Crystal, Symmetry, Theory, Zr spin moment [Bohr magnetons]
Au2Zr, "I4/mmm, #139", optB88-vdW, 0.00